1. YSc3Al4Ge4 in Cm, #8: DFT (r2SCAN) average distance from Sc to its 9 nearest neighbors 2.957 Å, average distance from Y to its 9 nearest neighbors 3.008 Å